formula; symmetry; functional; electronic density of states near the Fermi level (within about 0.2 eV) [states/eV per atom]; spin polarisation near the Fermi level [%]; maximum local spin moment [μB]
Cr1 Rh5; #65; DFT-r2SCAN; 0.976; 21.51; 2.692